| crystal | system | method | remark | result |
|---|---|---|---|---|
| α-cristobalite SiO2(101) with an F coverage of 4.9 nm⁻² | etch step F2(g) → 2 F (near the surface, with no covalent bond to it), with none of the surface's bonds parted, where F isn't free, but shares its unpaired electron with O, 2.0 Å away (the first reaction of F2 near the Si-O back bond of (*O)SiF3; once the site has reacted with 2 HF), 1.63 nm² cell | transition-state theory on ωB97M-V//r2SCAN+rVV10 | r2SCAN+rVV10 missed its lab check on barriers; a spin crossing wasn't calculated; another bond may react more easily; its electronic state is in doubt | log10 of the rate of crossing the barrier in s⁻¹ (from the gas at 1 Torr, per free site, 25 °C) -20.2; log10 of the rate of crossing the barrier in s⁻¹ (from the gas at 1 Torr, per free site, 250 °C) -10.2; log10 of the rate of crossing the barrier in s⁻¹ (from the gas at 1 Torr, per free site, 600 °C) -4.7 |
| H-terminated Si(100)-(2×1), one H per dimer atom | etch step (*Si)2(*SiH)SiH + H2O(g) → (*Si)2SiH(OH) + *SiH2 (H2O breaking the Si-Si dimer bond), 1.18 nm² cell | transition-state theory on rev-vdW-DF2//r2SCAN+rVV10 | r2SCAN+rVV10 missed its lab check on barriers | log10 of the rate of crossing the barrier in s⁻¹ (from the gas at 1 Torr, per free site, 25 °C) -15.6; log10 of the rate of crossing the barrier in s⁻¹ (from the gas at 1 Torr, per free site, 250 °C) -7.8; log10 of the rate of crossing the barrier in s⁻¹ (from the gas at 1 Torr, per free site, 600 °C) -3.5; log10 of the rate constant of crossing the barrier in s⁻¹ (from the adsorbed state, 25 °C) -9.2; log10 of the rate constant of crossing the barrier in s⁻¹ (from the adsorbed state, 250 °C) -0.3 |